Calculated properties

Q: What does r²SCAN give for Zn2CdS3 in Cmc21 (remark: doubtful: it includes the strain energy of another functional's geometry)?
A: The energy relative to the composition-weighted average of CdS and ZnS in their P63mc forms is 3.464 meV per atom.